First-principles data

compound  space group  system  method  remark  result
KC3O4N3  C2/m  electrons  HSE06 + spin-orbit coupling  -  S at carrier concentration 1e+18 cm⁻³ and T = 600 K -660 uV/K; S at carrier concentration 1e+19 cm⁻³ and T = 600 K -463 uV/K; S at carrier concentration 1e+20 cm⁻³ and T = 600 K -268 uV/K; S at carrier concentration 1e+21 cm⁻³ and T = 600 K -96 uV/K
Ruddlesden-Popper Sr2TiO4  I4/mmm  -  DFT (r2SCAN)  -  lattice vibrational free energy at 50 K 56 meV per atom; lattice vibrational free energy at 100 K 54 meV per atom; lattice vibrational free energy at 200 K 43 meV per atom; lattice vibrational free energy at 298 K 23 meV per atom; lattice vibrational free energy at 600 K -75 meV per atom; lattice vibrational free energy at 1000 K -262 meV per atom
AgCrF6  P-1, no. 2  -  r2SCAN+U  -  E_f -2.16 eV atom⁻¹
silver thiophosphate  Pmn2_1, no. 31  -  DFT (r2SCAN)  without LO-TO splitting  highest Γ-point phonon frequency 532 cm^-1